First-principles data

compound  space group  system  method  energy of substitution [eV]
GeSiC2  P-4m2  In substituting for Ge, 1 in 8  DFT-r2SCAN  2.8